Computed values

When Ga2PAs (R3m, no. 160) (ordered R3m structure with 38% unlike-atom pairs) is calculated with PBE, the configurational energy relative to the ordered R3m structure containing 25% unlike pairs is 0.064 meV per atom.